Calculated properties

[PBEsol on rescaled r2SCAN geometries] Ru (space group P63/mmc), Al-N pair (Al on Ru's site and interstitial N), 96-site supercell, 3.36 Å apart, sharing 3 host neighbours, N beside 6 Ru (remark: not checked against measurements; the interaction reaches far, so further shells and periodic images may matter): binding energy E_b (positive values indicate an attractive interaction) = 0.192 eV
[PBEsol on rescaled r2SCAN geometries] Mo (space group Im-3m), Ti-P complex formed by replacing two Mo atoms with one Ti and one P, 108-site cell, d = 2.73 Å (sites 2.73 Å apart), no host neighbours in common (remark: the same calculation in r2SCAN missed its lab check on indium's pairs in Cu and Ag): binding energy E_b (positive values indicate an attractive interaction) = -0.118 eV
[PBEsol on rescaled r2SCAN geometries] Cu (space group Fm-3m), interstitial N paired with Co substituting for Cu, cell with 108 lattice sites, defect–defect distance 4.03 Å, 1 bridging host atom, N 6-fold coordinated to Cu (remark: not checked against measurements): binding energy E_b (positive values indicate an attractive interaction) = 0.015 eV